Simulation summary

LC-ωPBE gives a Ge dangling bond (backed by three O) near the interface of nitrided GeO2 on Ge(001) (5.1 Å into the amorphous GeO2 from interface 1, total charge 0, reaction: Ge• + HF → Ge-F + H) (remark: one path at one site in one model; the released atom ends up bonded, not free; an end point may not be fully relaxed; the path dips below its end; not checked against measurements) an energy of the final state relative to the neutral dangling bond alone and HF in the gas of -0.36 eV.